DFT results

[r2SCAN meta-GGA] P2O5 (C2/c, No. 15), (10-1)-oriented surface: IP = 8.6 eV